Calculated properties

We ran hybrid DFT (HSE06) on GdFeO3-type erbium orthoaluminate and found that its crystallographic density Dx is 8.07 g cm⁻³ and its formation energy with respect to competing phases is 6 meV/atom.
When orthorhombic KAuS [#63] is calculated with r2SCAN+rVV10, the crystallographic density Dx is 5.65 g cm⁻³, the formation energy with respect to competing phases is -22 meV/atom and the E_coh is 3.45 eV per atom.
When hexagonal RbScS2 [#194] is calculated with DFT (r2SCAN), the crystallographic density Dx is 3.32 g cm⁻³, the formation energy with respect to competing phases is -44 meV/atom and the E_coh is 4.65 eV per atom.
When LaThCo4 [F-43m] (no spin) is calculated with DFT (r2SCAN), the crystallographic density Dx is 10.88 g cm⁻³, the E_coh is 4.68 eV per atom and the D(EF) is 0.978 per eV per atom.